DFT results

crystal; symmetry; system; theory; remark; result
tetragonal Ba₅Hf₄S₁₃; I4/mmm; Ba-site Pb (site 2 of 3), 1 in 10; optB86b-vdW; -; "theoretical widest band gap in the vicinity of the Fermi level 0.619 eV; theoretical HOMO-LUMO gap 0.619 eV"
CaZr2TeO8; Cmmm; Cl substituting for O (next to 1 Ca, 1 Te and 1 Zr), 1 in 16; SG4; -; "theoretical widest band gap in the vicinity of the Fermi level 1.008 eV; theoretical HOMO-LUMO gap 0.000 eV"
hexagonal W₂MoSe₂Te₄; P-6m2; Mo-site Nb, 1 in 4; LDA; doubtful; theoretical widest band gap in the vicinity of the Fermi level 0.403 eV
In₄S₅Br; -; freestanding sheet, close pair; TM; -; "theoretical widest band gap in the vicinity of the Fermi level 1.157 eV; theoretical HOMO-LUMO gap 0.764 eV"
triclinic Y₄HfZrO₁₀; P-1; O-site F (site 4 of 5), 1 in 20; PBEsol; doubtful: the moment doesn't fit the electron count, so bands are partly filled on this k-mesh; "theoretical widest band gap in the vicinity of the Fermi level 4.149 eV; theoretical HOMO-LUMO gap 0.000 eV"
monoclinic Y₂Sc₃GaN₆; C2/m; neutral vacant Sc site (site 1 of 2), 36-atom cell; DD-RSH-CAM; -; "theoretical widest band gap in the vicinity of the Fermi level 1.161 eV; theoretical HOMO-LUMO gap 0.000 eV; largest atomic spin magnetic moment 0.160 μ_B"
monoclinic Al₈PAs₅Sb₂; Pm; -; HSE06; -; "theoretical widest band gap in the vicinity of the Fermi level 1.499 eV; theoretical HOMO-LUMO gap 1.499 eV"
orthorhombic ordered ZnS₀.₅Se₀.₅; Pmc2₁; Zn-site Cu (site 3 of 4), 1 in 16; HSE06; -; "theoretical widest band gap in the vicinity of the Fermi level 2.197 eV; theoretical HOMO-LUMO gap 0.000 eV"